* Cd1 Cu2 S2 Se2 Sn1 in No. 5, In_Cd center: r²SCAN with HSE06 band edges (+/0) defect level above the top of the valence band 0.85 eV, (+/0) defect level below the bottom of the conduction band 0.01 eV
* antiperovskite Ca3BiN in No. 221, Ca_i center: r²SCAN with HSE06 band edges (remark: further charges may be stable) (2+/+) defect level above the top of the valence band 1.02 eV, (2+/+) defect level below the bottom of the conduction band 0.03 eV, (+/0) defect level above the top of the valence band 1.04 eV, (+/0) defect level below the bottom of the conduction band 0.01 eV
* ordered Mg0.5Zn0.5S in No. 115, Al_Mg center: HSE06 (+/0) defect level above the top of the valence band 3.75 eV, (+/0) defect level below the bottom of the conduction band 0.06 eV
* Hg1 S3 Zn2 in No. 43, H_i center: DD-RSH-CAM (remark: further charges may be stable) (+/-) defect level above the top of the valence band 2.50 eV, (+/-) defect level below the bottom of the conduction band 0.10 eV
* Zn4P6ON12 in I-43m, F on O's site: DD-RSH-CAM (remark: further charges may be stable) (+/-) defect level above the top of the valence band 4.03 eV, (+/-) defect level below the bottom of the conduction band 1.66 eV
* LaZnSbO in P4/nmm, Sb on O's site: r²SCAN with HSE06 band edges (+/-) defect level above the top of the valence band 0.33 eV, (+/-) defect level below the bottom of the conduction band 0.25 eV
* P2 Se6 Sn2 in No. 14, Br_Se center, site 4e at 0.1 0.19 0.94: HSE06 (+/-) defect level above the top of the valence band 1.07 eV, (+/-) defect level below the bottom of the conduction band 0.64 eV
* Bi4 Cu3 La3 in No. 220, Cu_i center: r²SCAN+rVV10 with HSE06 band edges (+/0) defect level above the top of the valence band 0.53 eV, (+/0) defect level below the bottom of the conduction band 0.01 eV
* Ba2Mg3F10 in C2/m, interstitial H: r²SCAN with HSE06 band edges (+/-) defect level above the top of the valence band 6.20 eV, (+/-) defect level below the bottom of the conduction band 3.28 eV
* ScSiTe3 in P-31m, interstitial H: DD-RSH-CAM (+/-) defect level above the top of the valence band 0.82 eV, (+/-) defect level below the bottom of the conduction band 0.56 eV
* As4 Ga2 Mg1 Sn1 in No. 121, V_Ga center: r²SCAN+rVV10 with HSE06 band edges (remark: further charges may be stable) (+/-) defect level above the top of the valence band 0.82 eV, (+/-) defect level below the bottom of the conduction band 0.35 eV, (-/2-) defect level above the top of the valence band 0.83 eV, (-/2-) defect level below the bottom of the conduction band 0.34 eV, (2-/3-) defect level above the top of the valence band 0.92 eV, (2-/3-) defect level below the bottom of the conduction band 0.25 eV
* Ca3 Hf4 O12 Sr1 in No. 6, Hf_Ca center, site 1a at 0.48 0 0.51: HSE06 (remark: further charges may be stable) (2+/+) defect level above the top of the valence band 5.58 eV, (2+/+) defect level below the bottom of the conduction band 0.49 eV, (+/0) defect level above the top of the valence band 5.69 eV, (+/0) defect level below the bottom of the conduction band 0.38 eV
* ordered Hg0.25Cd0.75S in No. 215, S_Hg center: r²SCAN+rVV10 with HSE06 band edges (-/2-) defect level above the top of the valence band 1.57 eV, (-/2-) defect level below the bottom of the conduction band 0.09 eV
* In2 S1 Se2 in No. 109, S_i center: HSE06 (2+/0) defect level above the top of the valence band 0.18 eV, (2+/0) defect level below the bottom of the conduction band 2.17 eV, (0/2-) defect level above the top of the valence band 2.00 eV, (0/2-) defect level below the bottom of the conduction band 0.35 eV
* Ba3Ir(CN)3 in P63/m, C vacancy: r²SCAN with HSE06 band edges (+/0) defect level above the top of the valence band 0.11 eV, (+/0) defect level below the bottom of the conduction band 1.02 eV, (0/-) defect level above the top of the valence band 0.64 eV, (0/-) defect level below the bottom of the conduction band 0.49 eV, (-/2-) defect level above the top of the valence band 1.05 eV, (-/2-) defect level below the bottom of the conduction band 0.08 eV
* m-ZrO2, Ni_i center: r²SCAN with HSE06 band edges (remark: further charges may be stable) (3+/2+) defect level above the top of the valence band 0.79 eV, (3+/2+) defect level below the bottom of the conduction band 4.42 eV, (2+/+) defect level above the top of the valence band 2.80 eV, (2+/+) defect level below the bottom of the conduction band 2.41 eV, (+/0) defect level above the top of the valence band 3.83 eV, (+/0) defect level below the bottom of the conduction band 1.38 eV
* Sr4CaO5 in I4/m, Ca vacancy: r²SCAN with HSE06 band edges (-/2-) defect level above the top of the valence band 1.16 eV, (-/2-) defect level below the bottom of the conduction band 3.73 eV
* F7 Sr1 Ta1 in No. 11, O_F center, site 4f at 0.19 0.08 0.64: r²SCAN with HSE06 band edges (2+/+) defect level above the top of the valence band 1.62 eV, (2+/+) defect level below the bottom of the conduction band 6.23 eV, (+/0) defect level above the top of the valence band 1.62 eV, (+/0) defect level below the bottom of the conduction band 6.23 eV, (0/-) defect level above the top of the valence band 3.74 eV, (0/-) defect level below the bottom of the conduction band 4.11 eV
* MgBeSn2As4 in I-4, Al on Sn's site, site 2d at 0 0.5 0.75: r²SCAN+rVV10 with HSE06 band edges (0/-) defect level above the top of the valence band 0.04 eV, (0/-) defect level below the bottom of the conduction band 1.23 eV
* Al2 Ga1 N3 in No. 9, Mg_Ga center: HSE06 (remark: further charges may be stable) (0/-) defect level above the top of the valence band 0.64 eV, (0/-) defect level below the bottom of the conduction band 3.93 eV
* 2H-WSe2 in P63/mmc, interstitial Fe: HSE06 (2+/+) defect level above the top of the valence band 0.05 eV, (2+/+) defect level below the bottom of the conduction band 1.47 eV, (+/0) defect level above the top of the valence band 1.45 eV, (+/0) defect level below the bottom of the conduction band 0.07 eV
* cubic AlAs, Si_Al center: HSE06 (remark: at or just beyond a band edge in HSE06) (+/-) defect level above the top of the valence band 2.14 eV, (+/-) defect level below the bottom of the conduction band -0.05 eV
* O9 V2 Zn4 in No. 4, H_i center: HSE06 (+/0) defect level above the top of the valence band 2.63 eV, (+/0) defect level below the bottom of the conduction band 1.36 eV
* Al2 Se4 Sr1 in No. 66, H_i center: HSE06 (+/-) defect level above the top of the valence band 2.07 eV, (+/-) defect level below the bottom of the conduction band 2.03 eV